Ga3N2As (Imm2), (100) surface, 3.4 Å film by DFT-PBEsol → electron affinity (EA) 3.31 eV
YbC₆ (P6₃/mmc, No. 194), neutral vacant C site, in the carbon-rich limit, using a cell of 56 atoms by PET-OMat-S (machine-learned potential) → formation energy E_f 1.33 eV
ScBi₂AlO₆ (R3, No. 146), neutral vacant O site (next to 1 Al), 30-atom cell, μ_i = μ_i(pure element) by MACE-MPA-0 (machine-learned potential) → formation energy E_f 4.55 eV
In2AlNP2 (P3m1) by PET-OMat-S (machine-learned potential) → elastic tensor component C44 30.98 GPa, Hill-averaged Poisson ratio 0.299, empirically estimated Vickers hardness 5.395 GPa, longitudinal wave speed c_L in a polycrystal 5.333 km s⁻¹, v_t (polycrystal) 2.853 km s⁻¹, elastic-constant Debye temperature T_D 344.0 K
YSn₃(111) (Pm3̄m, No. 221), 8.0 Å slab by PET-MAD-S 1.6 (machine-learned potential) → E_surf 0.50 J/m^2
Zn₂CdSb₂P₄ (P4̄2m, No. 111), Ga incorporated on the Cd sublattice, 1 in every 4 substituted by PET-MAD-S 1.6 (machine-learned potential) → substitutional energy -0.04 eV
A15 Nb₃Rh, neutral vacant Rh site, 32-site supercell by DFT-PBEsol → D(E) averaged from about 0.4 eV below to about 0.4 eV above E_F 0.973 states/eV per atom
ordered Hf₀.₇₅Zr₀.₂₅O₂ (Pmm2, No. 25), neutral vacant O site (site 6 of 6), 24-atom cell, μ_i = μ_i(pure element) by DFT-PBE → formation energy E_f 6.11 eV